{"compound": "tetragonal SrMn2Si2", "space_group": "I4/mmm, no. 139", "method": "DFT (r2SCAN)", "formation energy [eV per atom]": -0.46}